{"compound": "ordered In0.5Ga1.5NAs", "space_group": "Cm", "method": "hybrid DFT (HSE06)", "density of states within about 0.2 eV of the Fermi energy [states/eV per atom]": 0.134}